DFT results

At the r2SCAN+SOC level, the (0 0 1) facet of TiMoSi₄ (titanium molybdenum silicide) in C2/m, No. 12 (slab thickness = 14.1 Å) shows a work function φ of 4.36 eV.

At the r2SCAN-L level, B2 TiRu shows a N(E) within ~0.4 eV of EF of 0.285 states/eV per atom.

According to DFT (r2SCAN), Fe substituting for Pb in α-PbO2 in Pbcn (1 in 8) (remark: doubtful) has a ΔE_sub of -0.20 eV.

According to DFT (r2SCAN), intermetallic RuRhAl₁₂ in Amm2, No. 38 has an a of 8.934 angstrom, a cell parameter along the b axis of 7.435 angstrom and a length of lattice vector c of 6.535 angstrom.

At the DFT-PBEsol level, the (100) surface of HgS in Pmn21 (15.3 Å film) shows a computed Eg (direct) of 0.840 eV. In experiments on bulk HgS (red HgS, P3121), the band gap is 2.1 eV.

According to DFT (r2SCAN), the (112̄0) facet of Y₂LuScO₆ (yttrium lutetium scandium oxide) in P6̄m2, No. 187 (slab thickness = 7.2 Å) has a surface energy of 1.36 J/m².

At the DFT (r2SCAN) level, intermetallic Sc₅ZrRh₆ in C2/m, No. 12 shows a N(E) within ~0.4 eV of EF of 0.498 states/eV per atom.

According to DFT (r2SCAN), the ordered In₀.₂Al₀.₈As₀.₄Sb₀.₆ (0 1 0) surface in Cm, No. 8 (slab thickness = 8.5 Å) has an electron affinity (EA) of 4.02 eV.

At the DFT (r2SCAN) level, the intermetallic TaW (1 1 0) surface in Fd3̄m, No. 227 (slab thickness = 9.1 Å) shows a N(E) within ~0.2 eV of EF of 0.804 states/eV per atom.

According to HSE03, Au₆GeBi₂ in P3̄m1, No. 164 has a N(E) within ~0.2 eV of EF of 0.294 states/eV per atom.

According to hybrid DFT (HSE06), a neutral missing nickel atom (5-fold site) in Sr₂CuNi₃Sb₄ (strontium copper nickel antimonide) in P4̄m2, No. 115 (supercell size: 30 atoms, reference: pure elements) (remark: doubtful: it includes the strain energy of another functional's geometry) has an E_f of 0.64 eV.

According to DFT-PBEsol, CsF₂ (cesium fluoride) in I4/mmm, No. 139 has a heat of formation of -1.79 eV/atom.

At the vdW-DF level, LaTaN₂O in Pbcm, No. 57 (remark: doubtful: it includes the strain energy of another functional's geometry) shows a heat of formation of -2.26 eV/atom.

At the DFT (r2SCAN) level, intermetallic RuSn in Pm3̄m, No. 221 shows a mean atomic volume of 16.5 Å³ per atom.

According to DFT (r2SCAN), nickel on the cobalt site in intermetallic Fe₅CoPt₄ in Pmmm, No. 47 (1 out of 4) has an a of 2.734 angstrom, a cell parameter along the b axis of 3.615 angstrom, a length of lattice vector c of 13.62 angstrom, a mean dopant-site bond length (CN = 12) of 2.604 angstrom and an atomic volume change ΔΩ/Ω0 of -0.202 %.

According to DFT-PBEsol, the NaO₂Cl (1 0 0) surface in C2/c, No. 15 (slab thickness = 8.7 Å) has a computed band-gap energy of 2.67 eV.

According to r2SCAN+SOC, the ordered Ba₀.₅Ca₀.₅ (1 0 0) surface in P4/nmm, No. 129 (slab thickness = 9.3 Å) (remark: doubtful: it includes the strain energy of another functional's geometry) has a surface energy of 0.41 J/m².

According to HSE03, the ilmenite-type NaMnCl₃ (0001) surface (slab thickness = 12.3 Å) (remark: doubtful: the result may have an error that comes from the set-up or the analysis) has a highest spin moment of any atom of 4.609 Bohr magnetons.

According to DFT-PBEsol, nitrogen on the carbon site (site 1 of 3) in GeSi₁₂C₃ in Cm, No. 8 (1 out of 6) has a ΔE_sub of -1.26 eV.

At the hybrid DFT (HSE06) level, ThNiSi in I41md shows a computed band-gap energy of 0.00 eV.

According to SG4, MgInBi in F-43m has a heat of formation of -0.05 eV/atom.

According to DFT (LDA), P substituting for S in MoSTe in P63mc (1 in 8) (remark: doubtful: it includes the strain energy of another functional's geometry) has a ΔE_sub of 1.47 eV.

According to r2SCAN+D3(BJ)-ATM, a neutral aluminum-on-silver antisite (site 3 of 3) in intermetallic Ag₅Al in P4/mmm, No. 123 (24-atom simulation cell, Ag-rich chemical potentials) has an E_f of -0.09 eV.

According to r2SCAN+D3(BJ), a neutral gallium-on-selenium antisite (site 2 of 4) in ordered In₀.₇₅Ga₀.₂₅Se₀.₅S₀.₅ in P3m1, No. 156 (48-atom simulation cell) has a mean outward NN displacement Δr around the defect of -0.301 angstrom and a largest displacement of a host atom of 0.561 angstrom.

According to PET-OMat-S (machine-learned potential), In₂GaP₂Sb in Imm2, No. 44 has a Debye temperature from elastic constants of 275.2 K.

According to r2SCAN+SOC, a neutral missing gold atom (site 3 of 3) in intermetallic Ba₂Au₄Ga₃Sn in P4̄m2, No. 115 (supercell size: 30 atoms, reference: pure elements) (remark: doubtful: it includes the strain energy of another functional's geometry) has an E_f of 1.68 eV.

According to r2SCAN+D3(BJ), Cd3HgO4 in Pmmm has an average distance d_avg from Cd to the 2 nearest atoms of 2.351 angstrom.

At the hybrid DFT (HSE06) level, MgLa₂CoC (magnesium lanthanum cobalt carbide) in P4/mmm, No. 123 shows a N(E) within ~0.4 eV of EF of 0.515 states/eV per atom.

At the PET-OMat-S (machine-learned potential) level, hafnium on the niobium site (next to 1 As and 5 P) in ordered NbAs₀.₅P₀.₅ in Pc, No. 7 (1 out of 16) shows a ΔE_sub of -0.50 eV.

At the DFT (r2SCAN) level, ordered AlP₀.₇₅As₀.₂₅ in Amm2, No. 38 shows an a of 3.905 angstrom, a cell parameter along the b axis of 15.62 angstrom and a length of lattice vector c of 11.04 angstrom.

According to MS1, the (11-20) surface of MnIr3 in P-6m2 (8.0 Å film) (remark: doubtful: it includes the strain energy of another functional's geometry) has a surface energy of 3.00 J/m².

According to DFT-PBEsol, a neutral missing niobium atom in NbVB (niobium vanadium boride) in I4/mmm, No. 139 (30-atom simulation cell) has a N(E) within ~0.4 eV of EF of 0.513 states/eV per atom.